## Co (Fm-3m), adsorbed atomic C on the (111) surface, unreconstructed, with the B step (close-packed, with a triangular microfacet), on the vicinal (332) surface with terraces 11.3 Å wide, one C per 7.3 Å of step, with C in the terrace's middle, in an hcp hollow, bonded to 3 Co of the terrace
PBEsol results
vertical distance above the unrelaxed terrace plane: 0.96 angstrom
d_min(C-Co): 1.76 angstrom

## Rh (Fm-3m), solute Mo on the (111) surface, unreconstructed, with the B step (close-packed, with a triangular microfacet), on the vicinal (332) surface with terraces 12.3 Å wide, one Mo per 8.0 Å of step, with Mo as an adatom on the terrace, in an hcp hollow
PBEsol results
vertical distance above the unrelaxed terrace plane: 1.59 angstrom
d_min(Mo-Rh): 2.29 angstrom